Computed values

## Ba2F5 (barium fluoride) (Ibam), Cl-on-F substitution (site 2 of 3), 10% Cl doping
DFT-PBEsol results
density of states within about 0.4 eV of the Fermi level: 0.324 states/eV per atom